Simulation summary

Crystal  Symmetry  Functional  Result
ZnGa2S2Te2  C2  LDA  speed of sound (shear waves, polycrystal) 2.264 km/s; Debye temperature from elastic constants 258.0 K
V3Cu  Pm-3n  BEEF-vdW  net magnetization 0.22 μ_B/atom
CsHgF  P4/nmm  PBEsol+D3  elastic constant C33 65.45 GPa; elastic constant C44 8.83 GPa; Poisson's ratio νH in the Hill approximation 0.338; longitudinal sound velocity vl (polycrystalline) 2.665 km/s; speed of sound (shear waves, polycrystal) 1.320 km/s; Debye temperature from elastic constants 150.6 K
ordered Cd0.6Hg0.4S0.8Te0.2  R3m  PET-OMat-S+D3(BJ) (machine-learned potential)  formation energy -0.43 eV/atom